Simulation summary

| compound | symmetry | system | method | result |
|---|---|---|---|---|
| strontium iridium silicide SrIrSi | P213 | (001)-oriented surface, 9.7 Å film | GGA-PBEsol | surface energy γ 1.04 J m-2 |
| ErZn | - | (110) film, about 7 Å thick, with Y for the outermost Er | GGA-PBEsol | DOS within ~0.2 eV of EF 1.668 states/eV per atom; spin polarisation in the vicinity of the Fermi level -39.53 %; largest atomic spin magnetic moment 2.495 Bohr magnetons |